{"formula": "Au3ScSn4Sr2", "sg": "P-4m2", "xc": "r2SCAN meta-GGA", "interband ε2 (3 eV)": 13, "interband ε2 (5 eV)": 5.5}
{"formula": "Heusler Au2InLu", "xc": "r2SCAN meta-GGA", "interband ε2 (0.5 eV)": 15, "interband ε2 (0.75 eV)": 43, "interband ε2 (1 eV)": 47, "interband ε2 (1.25 eV)": 39, "interband ε2 (1.5 eV)": 34, "interband ε2 (2 eV)": 9.5}
{"formula": "Ir2MnTi", "sg": "Fm-3m", "xc": "r2SCAN meta-GGA", "interband ε2 (3 eV)": 28, "interband ε2 (5 eV)": 12}
{"formula": "Cr2MoNi9", "sg": "P4/mmm", "xc": "r2SCAN meta-GGA", "interband ε2 (3 eV)": 20, "interband ε2 (5 eV)": 6.8}